First-principles data

compound; symmetry; system; lab value; functional; theoretical band-gap energy [eV]
CuCl3; C2/m, no. 12; uniaxial strain ∥ [001]: -3.6%, transverse dimensions constant; -; r²SCAN+D3(BJ); 0.78
Li6NBr3; P-3m1, no. 164; in the Li6NCl3 lattice; -; DD-RSH-CAM; 4.05
HfZrO4; Pmmn, no. 59; shear strain of +2.25% between the [010] and [100] directions; -; optB88-vdW; 4.18
AgInGa4TeS3Se4; Cm, no. 8; -; -; evGW0@r²SCAN; 1.58
HfSSe; P3m1, no. 156; pressure: 6 GPa; -; evGW0@r²SCAN; 0.88
Sb4GaPAs4; R3m, no. 160; -; -; HSE06 hybrid DFT; 0.00
Ga3Al3TeSe2S3; P31m; -; -; M06-SX; 2.15
Ru4TiO8; C2/m; -; -; HSE06 hybrid DFT; 0.00
Be4IrTl; F-43m, no. 216; -; -; HSE06 hybrid DFT; 0.00
SrCdZn2In; Imm2; -; -; WC; 0.00
Lu3Zr2N4; P-3m1; -; -; OFR2; 0.00
CsCuSe; Cmcm, no. 63; [100] axis strained uniaxially by +2.4%; -; optPBE-vdW; 1.61
h-BN; P63/mmc; -1.5% uniaxial strain along [1-100]; unstrained BN (h-BN, P63/mmc): band gap 5.97 eV (approximate); TASK; 5.81
ScCd3AlO6; R3m, no. 160; pressure: 12 GPa; -; r²SCANh; 1.79
BeS; P42/mnm, no. 136; -; BeS (F-43m): band gap 5.5 eV; DD-r²SCANH; 4.91
Sc2In2N; R-3m; -; -; HSE06 hybrid DFT; 0.00
SrCaSb4; P-1, no. 2; -; -; optB88-vdW; 0.00
SrCa2As2; P-3m1, no. 164; (0001) biaxial strain, ε∥ = +2.4%, ε⊥ = 0; -; r²SCANh; 2.32
ZnN6; P21/c, no. 14; under biaxial strain of +1% in the (001) plane; -; r²SCAN+D3(BJ); 3.88
SO3; P21/c, no. 14; shear strain of +4.5% between the [001] and [010] directions; -; r²SCAN+D3(BJ); 6.19
rock-salt CdS; Fm-3m; -0.5% biaxial strain in the (110) plane; unstrained CdS (phase not stated): band gap 2.4 eV (bulk crystal); HSE06 hybrid DFT; 1.21
Mg2Zn4Se5Te; P3m1; -; -; HISS; 2.03
RuPb; Pm-3m, no. 221; in the RuSn lattice; -; DFT-LDA; 0.00
Ta2Te; P4/nmm; -; -; HSE06+D3(BJ); 0.00